At the CCSD(T)//ωB97X-D3(BJ) level, the ionizing collision of an electron with a free BClBr<sub>2</sub> molecule producing BBr<sub>2</sub> + Cl⁺ + 2e (remark: not checked against measurements) shows a thermochemical threshold at 0 K of 17.88 eV.